First-principles data

[HISS] Ge3≡Ge• center with its central Ge replaced by N near the interface between GeO₂ and Ge(001), located in Ge, interface 2 at a distance of 1.4 Å (remark: one site in one model; the same calculation in HSE06 missed its lab check): thermodynamic transition level ε(0/-2) relative to the Ge valence band maximum = 0.56 eV